Computed values

α-cristobalite SiO2(101) with 4.9 single silanols per nm², reaction O-H* + Sb(OEt)3 → O-Sb(OEt)2* + EtOH (first ligand exchange), 1.63 nm² cell by ωB97M-V//r2SCAN+rVV10 (remark: r2SCAN+rVV10 missed its lab check on barriers; a lower path may exist) => activation barrier (from the adsorbed state) 0.65 eV, transition-state energy (relative to the separated reactants) -0.67 eV, reverse barrier (from the adsorbed products) 0.97 eV, overall barrier (largest rise from any state to a later one, desorption included) 0.86 eV
Cl-covered Si(001)-2×1, strained by −3.0% in its plane, reaction SiCl2(g) + Cl* → SiCl3* (insertion in a surface bond) at a surface Si atom, 2.22 nm² cell by RPBE//r2SCAN+rVV10 (remark: not checked against measurements) => activation barrier (from the adsorbed state) 0.98 eV, transition-state energy (relative to the separated reactants) 1.12 eV, reverse barrier 1.13 eV, overall barrier (largest rise from any state to a later one) 1.12 eV